Within rev-vdW-DF2, RuO₂* dissociation to RuO* + O* on I/Ru(0001) with 5.9 I atoms/nm² (1.02 nm² of surface per periodic cell) (remark: the barrier may be too high, as the path starts above the reactants' lowest state) is found to have a d(Ru–O) at the transition state for the bond being cleaved of 2.24 Å, a TS imaginary mode frequency with a frozen slab (absolute value) of 70 1/cm, a q_Bader(ads) at the TS of -1.17 e and a ZPE correction to E_a,fwd of -0.03 eV. A Ga atom (bonded to 5 O; 3.71 Å from the defect) at interstitial H (charge -1; as H on metal; nearest metals Zn at 1.6 Å, In at 1.8 Å, In at 3.4 Å, In at 3.4 Å and Zn at 3.4 Å) in amorphous InGaZnO4 (cooled at 3 K/ps) was studied in LAK on r2SCAN geometries (remark: such values missed their lab check; a learned potential made the glass; usually not the lowest form at this charge; includes a lasting rearrangement of the glass), where its ⁷¹Ga quadrupole coupling constant (C_Q) equals -16.7 MHz.